compound, case, functional, remark, result
unsupported (101) nanosheet comprising 8 cationic layers of orthorhombic Pca21-ZrO2, "polar axis c, in-plane lattice relaxed, with areas as cut, with 1 × (OH⁻ added on the positive face and H⁺ added on the negative face) per 37 Å² cell", r²SCAN+rVV10, not checked against measurements, bulk-referenced out-of-plane strain between cation planes 1 and 2 (labeled from the face with positive bound polarization charge) -8.8 %; bulk-referenced out-of-plane strain between cation planes 2 and 3 (labeled from the face with positive bound polarization charge) 1.0 %; bulk-referenced out-of-plane strain between cation planes 3 and 4 (labeled from the face with positive bound polarization charge) 0.3 %; bulk-referenced out-of-plane strain between cation planes 4 and 5 (labeled from the face with positive bound polarization charge) 1.6 %; bulk-referenced out-of-plane strain between cation planes 5 and 6 (labeled from the face with positive bound polarization charge) -1.1 %; bulk-referenced out-of-plane strain between cation planes 6 and 7 (labeled from the face with positive bound polarization charge) 6.4 %
unsupported (010) nanosheet comprising 3 cationic layers of orthorhombic Pca21-HfO2, "polar axis c, bare", r²SCAN+rVV10, this method missed its lab check; it may have no barrier to the lower form; only metastable, interlayer relaxation between cation layers 1 and 2 relative to the bulk (numbered from the surface with the higher vacuum level) 0.5 %; interlayer relaxation between cation layers 2 and 3 relative to the bulk (numbered from the surface with the higher vacuum level) -2.9 %
a free-standing (001) film of 12 cation layers cut from polar orthorhombic (Pca21) Hf0.5Zr0.5O2, "polar axis c, Hf and Zr in alternate planes, 1×2 cell, with 1 × (O²⁻ added on the positive face and O²⁻ taken off on the negative face) per 53 Å² cell", r²SCAN+rVV10, not checked against measurements, bulk-referenced out-of-plane strain between cation planes 1 and 2 (labeled from the face with positive bound polarization charge) 1.2 %; bulk-referenced out-of-plane strain between cation planes 2 and 3 (labeled from the face with positive bound polarization charge) -1.3 %; bulk-referenced out-of-plane strain between cation planes 3 and 4 (labeled from the face with positive bound polarization charge) -1.1 %; bulk-referenced out-of-plane strain between cation planes 4 and 5 (labeled from the face with positive bound polarization charge) -0.2 %; bulk-referenced out-of-plane strain between cation planes 5 and 6 (labeled from the face with positive bound polarization charge) -0.2 %; bulk-referenced out-of-plane strain between cation planes 6 and 7 (labeled from the face with positive bound polarization charge) -0.1 %